When the reaction Ti(N(CH3)2)2Cl2* + Al(CH3)3* → Ti(N(CH3)2)2Cl* + Al(CH3)3Cl* on Al-terminated γ-TiAl(110) is calculated with rev-vdW-DF2 (remark: the saddle is only one stage's, and another may be higher; DFT didn't follow the whole path), the Ti-Cl distance in the transition state (breaking bond) is 3.57 Å, the Cl-Al distance in the transition state (forming bond) is 2.50 Å, the magnitude of the transition state's imaginary frequency (rigid slab) is 55 cm-1, the net Bader charge on the adsorbate in the transition state is -1.97 e and the zero-point correction to the forward barrier is -0.03 eV.
We ran RPBE + Boltzmann transport with electron-phonon scattering on OsSi (Pm-3m, #221) (remark: the same calculation in r2SCAN missed its lab check on Hall coefficients for a constant mean free path) and found that its ordinary weak-field Hall coefficient at 295 K (negative if electron-like) is 1.96 ×10⁻¹⁰ m³/C and its phonon-limited Hall mobility at 295 K is 40 cm²/(V s).
We ran LAK on r2SCAN geometries on an In atom (bonded to 5 O and 1 H; to 6 O without the defect; 2.13 Å from the defect) at an O vacancy holding one H (charge +1; as H on metal; the missing O was bonded to 3 In; nearest metals In at 2.1 Å, In at 2.1 Å, In at 2.2 Å, Zn at 2.9 Å and Ga at 3.4 Å) in amorphous InGaZnO4 (cooled at 3 K/ps) (remark: such values missed their lab check, which had only other elements; a learned potential made the glass) and found that its quadrupole coupling C_Q of ¹¹⁵In is 141 MHz.
When the etch step *YF3 + HCl(g) → *YF3-Cl + H (on 1 O) (HCl splitting its H-Cl bond) on F-terminated bixbyite Y2O3(111) (9.3 F nm⁻²) (1.94 nm² slab cell) is calculated with r2SCAN+rVV10 (remark: the surface has many forms, and lower ones may exist), the length of the new Y-Cl bond in the product is 2.56 Å.
We ran RPBE//rev-vdW-DF2 on CH3NH2* → CH2NH2* + H* on the Sc/Si-terminated ScSi(010) surface (lattice constants c < a < b) (remark: not checked against measurements; the program warned about an electronic state) and found that its reaction energy (each species adsorbed separately) is 0.19 eV.
When the gas-phase ion-pair formation e⁻ + Mo(NtBu)H → MoH⁻ + NtBu⁺ (rearranged) + e⁻ is calculated with CCSD(T)//ωB97X-D3(BJ) (remark: not checked against measurements; some of this molecule's thresholds have a large triples correction; a ground state's spin is unsure; spin-contaminated), the thermochemical threshold energy at 0 K is 9.91 eV.
We ran r2SCAN on an O atom (bonded to 2 In and 2 Zn; 3.01 Å from the defect) at an O vacancy holding one H (charge -1; as H on metal; the missing O was bonded to 1 In, 1 Ga and 1 Zn; nearest metals Ga at 1.8 Å, Zn at 2.0 Å, In at 2.5 Å, Zn at 3.0 Å and Zn at 3.3 Å) in amorphous In-Ga-Zn-O (In:Ga:Zn = 2:1:2) (remark: not checked against measurements; a learned potential made the glass; it may ionize in a larger cell; metals trap two of the electrons, and in HSE06 such forms are almost never as stable as charge +1; includes a lasting rearrangement of the glass; without the cell's charged background, about 0.2 eV higher per unit of positive charge; with the core hole its sign may differ) and found that its initial-state O 1s binding-energy shift (relative to its element's mean in the defect-free film) is 0.41 eV and its initial-state O 1s binding-energy shift (relative to the same atom without the defect) is 0.11 eV.
We ran HSE06 ΔSCF on r2SCAN+rVV10 geometries on a C atom (in C3H9Si; bonded to 3 H and Si; one of 3 alike) of the adsorbed product of the step O-H* + SiMe3(NMe2) → O-SiMe3* + HNMe2 on α-quartz SiO2(10-10) with 7.6 vicinal silanols per nm² (coverage 0.76 per nm²) (remark: not checked against measurements; the product may have lower forms) and found that its core-level C 1s binding-energy shift (relative to C bonded to 3 H and Si in gaseous SiMe3(NMe2)) is -0.18 eV.